formula & symmetry & case & method & remark & result \\
\hline
LiMg7 (11-20) & P-6m2 & 7.9 Å thin film & DFT (PBEsol) & - & mean NN distance 3.077 Å; separation of the film's two opposite outermost atomic planes 6.579 Å; shortest interatomic contact 2.989 Å \\
MnP-type NiGe (100) & - & 8.0 Å thin film & DFT (PBEsol) & - & mean NN distance 2.347 Å; separation of the film's two opposite outermost atomic planes 7.187 Å; shortest interatomic contact 2.309 Å \\
HfZrO4 & Pmmn & (010) surface, 7.2 Å film & DFT (PBE) & - & mean NN distance 2.018 Å; separation of the film's two opposite outermost atomic planes 5.689 Å; shortest interatomic contact 1.993 Å \\
pyrite-type FeSe2 (001) & - & 8.6 Å thin film & DFT (PBEsol) & doubtful & mean NN distance 2.284 Å; separation of the film's two opposite outermost atomic planes 7.056 Å; shortest interatomic contact 2.244 Å \\
AgAlS2 (11-20) & P3m1 & 5.2 Å thin film & DFT (PBEsol) & - & mean NN distance 2.329 Å; separation of the film's two opposite outermost atomic planes 3.799 Å; shortest interatomic contact 2.251 Å \\
CdCl2-type NiCl2 & - & 2D slab, 2 ML & PBE+D3(BJ) & - & mean NN distance 2.387 Å; geometric thickness (center to center of the outermost atoms) 8.377 Å; average layer-to-layer distance 5.749 Å \\
ZrTiO4 (010) & Pc & 9.9 Å thin film & DFT (PBEsol) & - & mean NN distance 1.893 Å; separation of the film's two opposite outermost atomic planes 9.627 Å; shortest interatomic contact 1.777 Å \\
L10 MnGa (110) & P4/mmm & 11.3 Å thin film & DFT-LDA & - & mean NN distance 2.534 Å; separation of the film's two opposite outermost atomic planes 9.626 Å; shortest interatomic contact 2.490 Å \\